| Compound | Space group | System | Method | Remark | Result |
|---|---|---|---|---|---|
| 4H-SiC | P63mc | B on Si's site next to C on Si's site, 4H polytype, charge 0, spin 1/2, on the quasi-cubic site of Si and the quasi-cubic site of Si, about C1 symmetry, nucleus: Si with 4 C at 1.88 to 1.92 Å, 4.31 Å from the atom with the most spin | PBEsol on HSE06 geometries | - | integrated spin magnetization in the atom's Voronoi volume 0.013 electrons |
| initially clean Cu(100) with 3.9 Cl atoms added per nm² | - | recoil ejection of Cu from the surface, one trajectory following a 5.417 eV push of Cu directly away from the surface along its normal, 8 Cu-Cu and 1 Cu-Cl bonds holding it, 1.69 Å beneath the uppermost atom, 1.01 nm² cell at 0 K | r2SCAN molecular dynamics | - | upward displacement of the Cu atom at 137.19 fs 3.52 Å; upward displacement of the Cu atom at 181.85 fs 4.03 Å |
| free-standing brookite TiO$_2$(010) slab with 6 cation layers | - | 5 adsorbed H$_2$O per face per 47 Å² surface unit cell, indices based on a 9.2 × 5.4 × 5.1 Å unit cell | one-shot HSE06 on r2SCAN+rVV10 orbitals and geometries | not checked against measurements; some molecules are loosely bound and turn easily; sensitive to the arrangement of H; one-shot gaps come out too wide in this compound; the k-mesh can miss a band edge | electron affinity averaged over both surfaces 3.43 eV; theoretical band gap (counting any surface states) 4.44 eV |
| low-density amorphous InGaZnO$_4$ (5.24 g/cm³) | - | O atom (bonded to 3 In; 3.52 Å from the defect) at an O vacancy with one H 4.2 Å away (charge -1; as H on metal; the missing O was bonded to 2 In and 1 Zn; the metals nearest to the vacant site are In at 1.6 Å, In at 1.8 Å, Zn at 2.2 Å, Zn at 2.6 Å and In at 3.4 Å) | HSE06 on r2SCAN geometries | such values missed their lab check; a learned potential made the glass; metals trap two of the electrons, and in HSE06 such forms are almost never as stable as charge +1; the sign means little, as η is near 1 | ¹⁷O quadrupolar coupling constant C_Q 2.05 MHz |
| Mo_Co at the Si-terminated CoSi$_2$(111)/Ru(0001) coincidence interface | - | substitution on the most open Co site at one solute atom per 0.86 nm², 7:13 surface-cell supercell, twisted 5.2°, Ru strained by 2% and 2% | DFT (r2SCAN) | not checked against measurements; an idealized interface, with no sites tried inside the Ru | segregation energy from its most stable form, off the lattice sites beside an empty Co site, in bulk CoSi2 (negative if bound) -1.68 eV |
| Al(CH3CH(CH2)CH3)3 adsorbed on Al/Ni-terminated NiAl(110) precovered with 1.8 acac per nm² | - | 1.64 nm² cell, acac: acetylacetonate | RPBE//rev-vdW-DF2 | the same calculation in rev-vdW-DF2 missed its lab check on clean surfaces; an adsorbed state may be short-lived | adsorption energy relative to that on the clean surface (positive = destabilized) 1.19 eV |
| CF/Si(100)-(2×1) with OH and H on opposite ends of each dimer and every OH on the same side of the row | - | molecular adsorbate, areal density 0.85 nm⁻² | r2SCAN+rVV10 | the surface is metastable, as it has a lower form; at best metastable, as a reacted form is lower in r2SCAN+rVV10 | minimum C-Si distance between adsorbate C and surface Si 1.99 Å; minimum H-bond length, surface O-H···F (H···acceptor distance) 2.16 Å; largest C-F bond length change, adsorbed minus free molecule 0.075 Å |
| alpha-aluminium oxide | - | yttrium-calcium pair (Y$_{Al}$–Ca$_{Al}$), lowest-energy structure taken separately for each charge | DD-r2SCAN | the supercell may bias an open shell's anisotropy; not checked against measurements | algebraically smallest eigenvalue of P$_{ij}$, the elastic dipole tensor, in the 0 charge state (positive if the crystal expands) 28.0 eV; second-largest principal component of the elastic dipole tensor for charge state 0 (positive if the defect expands the lattice) 46.8 eV; elastic dipole tensor, max. principal value (q = 0, > 0 for expansion) 52.3 eV |
| amorphous In-Zn oxide (In:Zn = 5:1) | - | O atom (bonded to 3 In and 1 Zn at 2.02 to 2.20 Å), defect-free, quenched sample 4 | HSE06 on r2SCAN geometries | such values missed their lab check; a learned potential made the glass | ¹⁷O quadrupolar coupling constant C_Q 2.59 MHz |
| (100) surface of polar orthorhombic (Pmn21) HfO2 | - | Δμ(H2O) of -1.5 eV w.r.t. an isolated water molecule at 0 K, minimum-energy termination located | r2SCAN+rVV10 | this method missed its lab check | surface energy 1.67 J m⁻² |
| Ru(CO)$_4$* ⟶ Ru(CO)$_3$* + CO* on Ru/Si-terminated RuSi(110) with the CsCl structure and an Si areal density of 14.4 per nm² | - | 0.97 nm² of surface per periodic cell | rev-vdW-DF2 | - | length of the breaking Ru-C bond in the transition state 3.26 Å; ν$_{imag}$ of the transition state (magnitude, slab frozen) 37 1/cm; net atomic Bader charges summed over the adsorbate in the transition state -2.38 e; zero-point energy correction to the forward activation energy -0.03 eV |
| reactant complex (RC) of the protolysis MoOCl$_3$(g) + H$_2$O$_2$(g) → MoO(OOH)Cl$_2$(g) + HCl(g) | - | multiplicity: doublet | PW6B95-D3(BJ)//ωB97X-D3(BJ) | not checked against measurements | ΔH(298 K) relative to separated reactants -77.1 kJ/mol |